{"compound": "monoclinic zirconia", "space_group": "P21/c", "system": "Sc–Ta complex (ScZr–TaZr), charge +1, spin 1/2, about C1 symmetry, nucleus: Zr with 7 O at 2.06 to 2.23 Å, 2.2 Å from the atom with the most spin", "method": "DD-PBE0 on HSE06 geometries", "⁹¹Zr quadrupole coupling constant C_Q [MHz]": -26.2, "net spin within the atom's Voronoi cell [electrons]": -0.012}